formula & case & theory & remark & transition-state energy (relative to the separated reactants) [eV] & activation barrier (from the adsorbed state) [eV] & shift of the transition-state energy by the inhibitor (inhibited less uninhibited surface, each at its best site) [eV] \\
\hline
amorphous SiO2 with 4.1 OH per nm² & reaction O-H* + HfCl4 → O-HfCl3* + HCl at a full inhibitor layer of trimethoxy(propyl)silane (bound by Si(nPr)(OMe)3 + H* → SiC5H13O2* + CH4O; 2.8 per nm²), less one molecule per cell,, 1.45 nm² cell & rev-vdW-DF2//r2SCAN+rVV10 & not checked against measurements; an unconfirmed saddle; one patch of a glass that a learned potential made; the slab has a lower form & -0.63 & 0.41 & -0.16 \\